Computed values

crystal  space group  method  ΔH_f [eV atom⁻¹]
Bi3NiO6  P1, triclinic  r2SCAN+U+rVV10  -1.26